| crystal | symmetry | system | method | remark | result |
|---|---|---|---|---|---|
| gas-phase reaction InEt2(hmds) → InEt(hmds) + Et | - | hmds: bis(trimethylsilyl)amido | ωB97M-V//PBE0-D3(BJ) | not checked against measurements | bond dissociation enthalpy at 298 K 245.5 kJ/mol; Gibbs energy of reaction at 298 K and 1 bar 187 kJ/mol; Gibbs energy of reaction at 500 K and 1 bar 145 kJ/mol; Gibbs energy of reaction at 700 K and 1 bar 104 kJ/mol |
| epitaxial Rh film lattice-matched in plane to bare Ta-terminated θ-TaN(0001) | - | - | PBEsol | the same calculation in r2SCAN+rVV10 missed its lab check on wetting | energy per atom to add monolayer 1 from the unstrained bulk metal (negative if it wets) -1.11 eV; energy per atom to add monolayer 2 from the unstrained bulk metal 0.83 eV; energy per atom to add monolayer 3 from the unstrained bulk metal 0.29 eV; change in surface energy from the first monolayer, against the bulk metal -2.39 J/m²; binding energy per atom of the first monolayer against free atoms (positive if bound) 7.79 eV |
| Ge DB (Si3≡Ge•) near the relaxed-Si₀.₇₅Ge₀.₂₅(001)/SiO₂ interface | - | 0.5 Å into the Si0.75Ge0.25 from interface 2, total charge +1, reaction: Ge-H + H in a bond of the channel → bare Ge + H2 | HSE06 | one path at one site in one model; the reactants have a lower arrangement; this method missed its lab check | energy of the initial state relative to the neutral dangling bond alone, H2 in the gas and a hole at the valence edge of Si0.75Ge0.25 0.10 eV |
| W | Im-3m, No. 229 | free-standing 0.76 nm diameter [100] nanowire, 9 atoms in one repeat length | r2SCAN | this method missed its lab check on elements' work functions | work function 4.25 eV |